First-principles data

r²SCAN ΔSCF on r²SCAN+rVV10 geometries run on adsorbate-free Ni(111), surface Ni atom (bonded to 9 Ni, and to N of the adsorbate; 0.1 Å above the adsorbate-free surface's top heavy atom; one of 3 alike) beside the adsorbed product of the step Ti(NMe2)4 → Ti(NMe2)3* + NMe2*, areal coverage of 1.20 per square nanometer (remark: its lab check passed, but had no case like this; its calibration, in a metal, may not carry over; the product may have lower forms; about the mean of a spin-split line) finished: Ni 2p3/2 core-level binding energy relative to EF (calibrated against one experimental peak) = 852.22 eV
RPBE ΔSCF on r²SCAN+rVV10 geometries run on pristine (010) facet of Pnma NiSi (smallest lattice constant b), surface Ni atom (bonded to 4 Si, and to S of the adsorbate; 0.2 Å above the adsorbate-free surface's top heavy atom) beside intact adsorbed SO2, areal coverage of 0.89 per square nanometer (remark: its lab check passed, but had no case like this; the thin slab distorts; the surface is metastable, as it has a lower form; its calibration, in a metal, may not carry over) finished: Ni 2p3/2 core-level binding energy relative to EF (calibrated against one experimental peak) = 853.12 eV